Simulation summary

We ran ωB97X-D3(BJ) on gaseous ZrI3⁻ (triplet, anion of: zirconium triiodide) (remark: a ground state's spin is unsure) and found that its shortest center-to-ligand Zr-I distance is 2.753 Å, its largest Zr–I separation between centre and ligand is 2.776 Å, its smallest I–Zr–I bond angle is 109 deg and its largest I–Zr–I bond angle is 125 deg.